DFT results

tetragonal Ti4Mo3Al9 in P4/mmm, tetragonal; optB88-vdW; DOS near E_F (about ±0.4 eV): 0.659 states/eV per atom